BiIn2GaSe6 (space group R3), +3.6% shear strain between [11-20] and [0001] by PBE+D3(BJ) -> electron band mass 0.24 m_0
Cs2FI (space group R-3m) by revPBE+D3(BJ) -> electron band mass 0.41 m_0
Ce2TiO6 (space group P-3m1), on the lattice of Ce2ZrO6 by DFT (PBEsol) (remark: doubtful) -> electron band mass 5.31 m_0
AlS (space group P63mc) by PBEsol+D3(BJ) -> electron band mass 0.55 m_0